DFT results

ωB97M-V/SMD//B3LYP-D4 gives the second TS of Si-N bond scission by the H$_2$PO$_4$⁻ ion in aqueous solution (Si(NH$_2$)$_3$-NH$_2$ cluster model of silicon nitride) (3 further explicit waters, etchant at 1 mol/L, associative path; at this point: Si-N breaks) a Wiberg bond index (WBI) for the Si-N bond to the departing group of 0.12, an IAO charge on the central Si atom of 1.77 e and a leaving-nitrogen IAO charge of -0.84 e.

ωB97M-V/SMD//B3LYP-D4 predicts that the intermediate in the aqueous cleavage of the Si-N bond of Si(OSiH3)2(OH)-NHSiH3 (a cluster model of silicon oxynitride) by HF with H3O⁺ (3 further explicit waters, etchant at 1 mol/L, its parts already together, associative path; at this point: adduct) has a Wiberg bond index (WBI) for the Si-N bond to the departing group of 0.43, an IAO charge on the central Si atom of 1.90 e, a leaving-nitrogen IAO charge of -0.93 e and a WBI of the newly formed Si–F bond of 0.51.

ωB97M-V/SMD//B3LYP-D4 predicts that the second transition state in the aqueous cleavage of the Si-N bond of Si(NHSiH3)3-NH2 (a cluster model of silicon nitride) by two HF (3 further explicit waters, etchant at 1 mol/L, its parts already together, associative path; at this point: Si-N breaks) has a Wiberg bond index (WBI) for the Si-N bond to the departing group of 0.13, an IAO charge on the central Si atom of 1.81 e and a leaving-nitrogen IAO charge of -0.84 e.

ωB97M-V/SMD//B3LYP-D4 gives the third transition state in the aqueous cleavage of the Si-N bond of Si(NH2)3-NH2 (a cluster model of silicon nitride) by F⁻ (3 further explicit waters, etchant at 1 mol/L, associative path; at this point: Si-N breaks) a Wiberg bond index (WBI) for the Si-N bond to the departing group of 0.15, an IAO charge on the central Si atom of 1.81 e and a leaving-nitrogen IAO charge of -0.83 e.

ωB97M-V/SMD//B3LYP-D4 predicts that the fifth intermediate in the aqueous cleavage of the Si-N bond of Si(NH2)2(OH)-NHSiH3 (a cluster model of silicon nitride) by H2SO4 (3 further explicit waters, etchant at 1 mol/L, its parts already together, associative path; at this point: adduct) has a Wiberg bond index (WBI) for the Si-N bond to the departing group of 0.45, an IAO charge on the central Si atom of 1.76 e and a leaving-nitrogen IAO charge of -0.93 e.

ωB97M-V/SMD//B3LYP-D4 gives the first intermediate in the aqueous cleavage of the Si-N bond of Si(NHSiH3)2F-NHSiH3 (a cluster model of silicon nitride) by H2O2 (keeping its O-O bond) (3 further explicit waters, etchant at 1 mol/L, associative path; at this point: adduct) a Wiberg bond index (WBI) for the Si-N bond to the departing group of 0.67, an IAO charge on the central Si atom of 1.76 e, a leaving-nitrogen IAO charge of -1.13 e and a WBI of the newly formed Si–O bond of 0.49.

ωB97M-V/SMD//B3LYP-D4 gives the third intermediate in the aqueous cleavage of the Si-N bond of Si(NH2)2F-NHSiH3 (a cluster model of silicon nitride) by water (helped by ethylenediamine) (3 further explicit waters, etchant at 1 mol/L, associative path; at this point: adduct) a Wiberg bond index (WBI) for the Si-N bond to the departing group of 0.41, an IAO charge on the central Si atom of 1.81 e, a leaving-nitrogen IAO charge of -0.96 e and a WBI of the newly formed Si–O bond of 0.69.

ωB97M-V/SMD//B3LYP-D4 predicts that the intermediate in the aqueous cleavage of the Si-N bond of Si(OSiH3)2(OH)-NHSiH3 (a cluster model of silicon oxynitride) by H3PO4 (3 further explicit waters, etchant at 1 mol/L, associative path; at this point: adduct) has a Wiberg bond index (WBI) for the Si-N bond to the departing group of 0.41, an IAO charge on the central Si atom of 1.85 e and a leaving-nitrogen IAO charge of -0.93 e.

ωB97M-V/SMD//B3LYP-D4 gives the second intermediate in the aqueous cleavage of the Si-N bond of Si(NH2)3-NHSiH3 (a cluster model of silicon nitride) by H2O2 (keeping its O-O bond) (3 further explicit waters, etchant at 1 mol/L, associative path; at this point: adduct) a Wiberg bond index (WBI) for the Si-N bond to the departing group of 0.41, an IAO charge on the central Si atom of 1.72 e, a leaving-nitrogen IAO charge of -0.94 e and a WBI of the newly formed Si–O bond of 0.64.

ωB97M-V/SMD//B3LYP-D4 gives the first-formed intermediate in the aqueous reaction of OH⁻ with the SiCN model cluster Si(NH$_2$)$_3$-N(CH$_3$)SiH$_3$ that breaks the silicon–nitrogen bond (3 further explicit waters, etchant at 1 mol/L, associative path; at this point: adduct) a Wiberg bond index (WBI) for the Si-N bond to the departing group of 0.69, an IAO charge on the central Si atom of 1.68 e, a leaving-nitrogen IAO charge of -1.00 e and a WBI of the newly formed Si–O bond of 0.44.

ωB97M-V/SMD//B3LYP-D4 predicts that the third transition state in the aqueous cleavage of the Si-N bond of SiF3-NHSiH3 (a cluster model of silicon nitride) by OH⁻ with N(CH3)4⁺ (3 further explicit waters, etchant at 1 mol/L, its parts already together, associative path; at this point: H transfer) has a Wiberg bond index (WBI) for the Si-N bond to the departing group of 0.39, an IAO charge on the central Si atom of 1.97 e and a leaving-nitrogen IAO charge of -0.94 e.

ωB97M-V/SMD//B3LYP-D4 predicts that the second intermediate in the aqueous cleavage of the Si-N bond of SiF3-NHSiH3 (a cluster model of silicon nitride) by water (helped by F⁻) (3 further explicit waters, etchant at 1 mol/L, associative path; at this point: adduct) has a Wiberg bond index (WBI) for the Si-N bond to the departing group of 0.61, an IAO charge on the central Si atom of 1.94 e, a leaving-nitrogen IAO charge of -1.17 e and a WBI of the newly formed Si–O bond of 0.38.

ωB97M-V/SMD//B3LYP-D4 predicts that the second intermediate in the aqueous cleavage of the Si-N bond of Si(NH2)3-N(SiH3)2 (a cluster model of silicon nitride) by acetic acid (3 further explicit waters, etchant at 1 mol/L, associative path; at this point: adduct) has a Wiberg bond index (WBI) for the Si-N bond to the departing group of 0.67, an IAO charge on the central Si atom of 1.73 e, a leaving-nitrogen IAO charge of -1.34 e and a WBI of the newly formed Si–O bond of 0.77.

ωB97M-V/SMD//B3LYP-D4 gives the second intermediate in the aqueous cleavage of the Si-N bond of SiH2(NH2)-NHSiH3 (a cluster model of hydrogen-rich nitride or polysilazane) by water (3 further explicit waters, in pure water, associative path; at this point: adduct) a Wiberg bond index (WBI) for the Si-N bond to the departing group of 0.43, an IAO charge on the central Si atom of 1.28 e, a leaving-nitrogen IAO charge of -0.95 e and a WBI of the newly formed Si–O bond of 0.81.

ωB97M-V/SMD//B3LYP-D4 gives the first transition state in the aqueous cleavage of the Si-N bond of Si(OH)3-NHSiH3 (a cluster model of silicon nitride) by F⁻ (no further explicit waters, etchant at 1 mol/L, associative path; at this point: Si-F forms) a Wiberg bond index (WBI) for the Si-N bond to the departing group of 0.75, an IAO charge on the central Si atom of 1.88 e, a leaving-nitrogen IAO charge of -1.21 e and a Wiberg bond index (WBI) for the incipient Si–F bond of 0.15.

ωB97M-V/SMD//B3LYP-D4 gives the fourth intermediate in the aqueous cleavage of the Si-N bond of Si(NH2)3-NHSi(OH)3 (a cluster model of silicon nitride) by acid hydrolysis with H3O⁺ (3 further explicit waters, etchant at 1 mol/L, associative path; at this point: adduct) a Wiberg bond index (WBI) for the Si-N bond to the departing group of 0.55, an IAO charge on the central Si atom of 1.75 e, a leaving-nitrogen IAO charge of -0.98 e and a WBI of the newly formed Si–O bond of 0.76.

ωB97M-V/SMD//B3LYP-D4 gives the second transition state in the aqueous cleavage of the Si-N bond of Si(OH)3-NH2 (a cluster model of silicon nitride) by F⁻ (1 further explicit water, etchant at 1 mol/L, associative path; at this point: H transfer) a Wiberg bond index (WBI) for the Si-N bond to the departing group of 0.53, an IAO charge on the central Si atom of 1.88 e and a leaving-nitrogen IAO charge of -0.91 e.

ωB97M-V/SMD//B3LYP-D4 gives the fourth transition state in the aqueous cleavage of the Si-N bond of Si(NH2)F2-N(SiH3)2 (a cluster model of silicon nitride) by water (helped by H3PO4) (3 further explicit waters, etchant at 1 mol/L, associative path; at this point: Si-O breaks and H transfer) a Wiberg bond index (WBI) for the Si-N bond to the departing group of 0.66, an IAO charge on the central Si atom of 1.86 e and a leaving-nitrogen IAO charge of -1.34 e.

ωB97M-V/SMD//B3LYP-D4 predicts that the first intermediate in the aqueous cleavage of the Si-N bond of Si(NHSiH3)(NH2)2-NHSiH3 (a cluster model of silicon nitride) by water (3 further explicit waters, in pure water, associative path; at this point: adduct) has a Wiberg bond index (WBI) for the Si-N bond to the departing group of 0.71, an IAO charge on the central Si atom of 1.72 e, a leaving-nitrogen IAO charge of -1.16 e and a WBI of the newly formed Si–O bond of 0.59.

ωB97M-V/SMD//B3LYP-D4 gives the second TS of Si-N bond scission by the OH⁻ ion in aqueous solution (Si(NH₂)₃-NHSi(OH)₃ cluster model of silicon nitride) (3 further explicit waters, etchant at 1 mol/L, associative path; at this point: 2 H transfers) a Wiberg bond index (WBI) for the Si-N bond to the departing group of 0.71, an IAO charge on the central Si atom of 1.71 e and a leaving-nitrogen IAO charge of -1.20 e.

ωB97M-V/SMD//B3LYP-D4 gives the first intermediate in the aqueous cleavage of the Si-N bond of Si(NH2)2F-NHSiH3 (a cluster model of silicon nitride) by water (helped by NH4⁺) (3 further explicit waters, etchant at 1 mol/L, associative path; at this point: adduct) a Wiberg bond index (WBI) for the Si-N bond to the departing group of 0.76, an IAO charge on the central Si atom of 1.80 e, a leaving-nitrogen IAO charge of -1.19 e and a WBI of the newly formed Si–O bond of 0.36.

ωB97M-V/SMD//B3LYP-D4 gives the intermediate in the aqueous cleavage of the Si-N bond of Si(NHSiH3)3-NH2 (a cluster model of silicon nitride) by acid hydrolysis with H3O⁺ (3 further explicit waters, etchant at 1 mol/L, associative path; at this point: adduct) a Wiberg bond index (WBI) for the Si-N bond to the departing group of 0.44, an IAO charge on the central Si atom of 1.71 e, a leaving-nitrogen IAO charge of -0.76 e and a WBI of the newly formed Si–O bond of 0.38.

ωB97M-V/SMD//B3LYP-D4 predicts that the second intermediate in the aqueous cleavage of the Si-N bond of Si(NHSiH3)2(NH2)-NHSiH3 (a cluster model of silicon nitride) by acid hydrolysis with H3O⁺ (3 further explicit waters, etchant at 1 mol/L, associative path; at this point: adduct) has a Wiberg bond index (WBI) for the Si-N bond to the departing group of 0.66, an IAO charge on the central Si atom of 1.71 e, a leaving-nitrogen IAO charge of -1.11 e and a WBI of the newly formed Si–O bond of 0.59.

ωB97M-V/SMD//B3LYP-D4 predicts that the first transition state in the aqueous cleavage of the Si-N bond of Si(NH2)3-NH2 (a cluster model of silicon nitride) by HF with acetic acid (3 further explicit waters, etchant at 1 mol/L, its parts already together, associative path; at this point: Si-F forms) has a Wiberg bond index (WBI) for the Si-N bond to the departing group of 0.52, an IAO charge on the central Si atom of 1.75 e, a leaving-nitrogen IAO charge of -0.78 e and a Wiberg bond index (WBI) for the incipient Si–F bond of 0.19.